- hafnium zirconium titanium oxide HfZr2TiO8 in P-1, #2: AM05 enthalpy of mixing ΔH_mix from the C2/m end members HfTi3O8 and HfZr3O8 12.68 meV/atom